DFT results

CsH (cesium hydride) [P6<sub>3</sub>/mmc], neutral Cs vacancy, Cs-rich environment, 36 atoms per supercell; LDA (remark: doubtful: it includes the strain energy of another functional's geometry); formation enthalpy: 3.04 eV